ScSbO4 (Cmmm, No. 65), +1.6% strain along [010], no Poisson relaxation
functional: HSE06+BSE
index of refraction at 589 nm (excitons included): 2.060

Ti3B2 (P4/mbm, No. 127)
functional: GGA-PBEsol
electrical resistivity at 300 K: 43.1 μΩ·cm

FeRhCoSi (F-43m, No. 216), +2% strain along [001], no Poisson relaxation
functional: GGA-PBEsol
lowest Γ-point phonon frequency excluding acoustic modes (imaginary reported as negative): 110.7 cm^-1

K2HfNbO6 (Fm-3m, No. 225)
functional: GGA-PBEsol
average volume per atom: 13.3 Å³/atom

Th3Te3H3IBr2 (Cm)
functional: r²SCAN+rVV10
average volume per atom: 27.2 Å³/atom

GaAl4As5 (I-4)
functional: MACE-MPA-0 (machine-learned potential)
remark: without LO-TO splitting
top zone-centre optical mode: 330 cm^-1

ZnN6 (P21/c, No. 14)
functional: HSE06+D3(BJ)
calculated electronic band gap: 4.93 eV

MgHgZn2Te4 (P3m1, No. 156)
functional: r²SCAN
harmonic mean of the directional hole effective masses: 0.245 mₑ